Calculations on Pt5 Rh1 (space group P-62m, #189) with GGA-PBEsol (remark: without LO-TO splitting) yield a highest zone-center phonon of 194 cm⁻¹. With revTPSS, we obtain for In1 Ti3 (space group Pm-3n, #223) a density of states within about 0.2 eV of the Fermi level of 1.319 states/eV per atom. Calculations on Ba1 Ge2 Pd1 Si1 (space group I4mm, #107) (+3% biaxial strain in the (100) plane, other dimensions held) with MACE-MPA-0 (machine-learned potential) yield an energy relative to the unstrained cell of 17.33 meV/atom and a mean in-plane stress, positive in tension of 3.995 GPa. With SevenNet-l3i5 (machine-learned potential), we obtain for TaZr2TiN4 (space group Pmm2) (remark: without LO-TO splitting) a highest zone-center phonon of 754 cm⁻¹. Calculations on Ba2 Hf1 O6 Zr1 (space group P4/mmm, #123) with HSE06 hybrid DFT yield a calculated band gap of 4.85 eV. Calculations on Cr1 Ge2 (space group P6_222, #180) with r2SCAN meta-GGA yield a calculated band gap of 0.41 eV. With r2SCAN meta-GGA, we obtain for LiPd2Ni9 (space group P-3m1) a volume of 11.4 Å³ per atom. With PBEsol+DMFT, we obtain for VSb2 (space group I4/mcm) (-3% biaxial strain in the (110) plane, other dimensions held) a largest lasting moment of a d shell in the paramagnet of 0.354 μB, a largest instantaneous moment of a d shell of 1.885 μB and a mass enhancement of the quasiparticles of 1.307. With r2SCAN meta-GGA, we obtain for Ca2 O4 Pt1 (space group Imma, #74) a lattice constant a of 6.401 Å, a lattice constant b of 6.583 Å, a lattice constant c of 9.353 Å, a density of 5.717 g/cm³ and a mean distance to the nearest neighbour of 2.093 Å. With MACE-MPA-0 (machine-learned potential), we obtain for As1 Co4 La2 P3 (space group Amm2, #38) a lowest optical phonon at the zone centre (negative if imaginary) of 82.08 cm⁻¹. Calculations on double perovskite Sr2AlTaO6 (at 2.5 GPa) with GGA-PBEsol yield a lowest optical phonon at the zone centre (negative if imaginary) of -52.62 cm⁻¹. With r2SCAN meta-GGA, we obtain for Be3 Cd3 Se4 Te2 (space group P3m1, #156) a lowest optical phonon at the zone centre (negative if imaginary) of 25.98 cm⁻¹. Calculations on C1 Cu1 Nb2 S2 (space group P3m1, #156) (-1.5% biaxial strain in the (11-20) plane) with r2SCAN+SOC yield a density of states within about 0.2 eV of the Fermi level of 0.240 states/eV per atom, an energy relative to the unstrained cell of 6.814 meV/atom and a mean in-plane stress, positive in tension of -5.012 GPa. With DD-r2SCANH, we obtain for Ga1 I1 Se1 (space group C2/m, #12) (on the lattice of AlSeI) a calculated band gap of 2.77 eV. With r2SCAN meta-GGA, we obtain for Au2 Pt1 (space group I4/mmm, #139) a lattice constant a of 2.859 Å, a lattice constant c of 12.26 Å, a density of 19.52 g/cm³ and a mean distance to the nearest neighbour of 2.851 Å. With GGA-PBEsol, we obtain for Hf2ZrC2 (space group R-3m) a resistivity times mean free path, ρλ (in the basal plane) of 16.26 10⁻¹⁶ Ω m², a resistivity times mean free path, ρλ (along c) of 28.78 10⁻¹⁶ Ω m², a Poisson's ratio (Hill average) of 0.287, a longitudinal speed of sound in a polycrystal of 5.041 km/s, a transverse speed of sound in a polycrystal of 2.755 km/s and an elastic Debye temperature of 372.4 K. Calculations on Zn2SiO4-III (+1% biaxial strain in the (010) plane, other dimensions held) with GGA-PBEsol yield a calculated band gap of 2.70 eV. When unstrained Zn2SiO4 (willemite, R-3) is measured, the band gap is 5.4 eV. Calculations on Au1 Ga1 Li1 Sc1 (space group F-43m, #216) (on the lattice of LiScAuAl) with AM05 yield a calculated smallest direct gap of 1.136 eV. Calculations on Cd2 Mg1 O3 (space group P3m1, #156) with r2SCAN meta-GGA yield a lowest optical phonon at the zone centre (negative if imaginary) of 39.11 cm⁻¹, a mean lattice thermal conductivity at 300 K of 13.27 W/(m K), a lattice thermal conductivity across the c axis at 300 K of 15.72 W/(m K), a lattice thermal conductivity along the c axis at 300 K of 8.353 W/(m K) and a mean lattice thermal conductivity at 300 K with a single isotope of each element of 13.82 W/(m K). Calculations on Be1 Cd1 S1 Se1 (space group R3m, #160) with GGA-PBEsol yield an elastic Debye temperature of 285.4 K. With PET-OMAD-S (machine-learned potential), we obtain for Sn1 Ta2 (space group I4/mmm, #139) an elastic constant C44 of 87.55 GPa, a Poisson's ratio (Hill average) of 0.323, a longitudinal speed of sound in a polycrystal of 4.315 km/s, a transverse speed of sound in a polycrystal of 2.208 km/s and an elastic Debye temperature of 277.9 K. With PET-OMat-S (machine-learned potential), we obtain for Cu2 Ga2 Ge1 O6 (space group C2/m, #12) (at 9 GPa) a volume of 11.4 Å³ per atom. Calculations on Ni1 Si1 (space group I4_1/amd, #141) with GAM yield a density of states within about 0.2 eV of the Fermi level of 0.480 states/eV per atom and a mean Fermi velocity of 4.397 10⁵ m/s. With GGA-PBEsol, we obtain for Hf2 Mn1 V3 (space group R-3m, #166) a volume of 15.1 Å³ per atom. With r2SCAN meta-GGA, we obtain for Cd1 Hg3 Rh2 (space group Cmmm, #65) a calculated band gap of 0.00 eV. Calculations on Li2GeSe2Te (space group Imm2) (+3% biaxial strain in the (001) plane, other dimensions held) with mTASK yield a calculated band gap of 1.89 eV. Calculations on As1 Fe4 P3 Te4 (space group P1, #1) with DFT-LDA (remark: doubtful: it includes the strain energy of another functional's geometry) yield a formation energy of -0.51 eV per atom. With GGA-PBEsol, we obtain for HfRhNiCu (space group Pmmm) (-1.6% biaxial strain in the (001) plane) (remark: without LO-TO splitting) a highest zone-center phonon of 244 cm⁻¹. Calculations on Ba1 Cu1 (space group R-3m, #166) with GGA-PBEsol yield a phonon-limited resistivity at 300 K of 25.6 μΩ cm. With LAK, we obtain for Al5 Co1 Ta2 (space group Cmmm, #65) (remark: not the ground state; doubtful: it includes the strain energy of another functional's geometry) a formation energy of -0.25 eV per atom. Calculations on famatinite Cu3SbS4 (space group I-42m, #121) with GGA-PBEsol yield a density of states within about 0.2 eV of the Fermi level of 0.266 states/eV per atom. With rMS-RPBEl, we obtain for F6 Pd1 Tl2 (space group Fm-3m, #225) a volume of 20.4 Å³ per atom.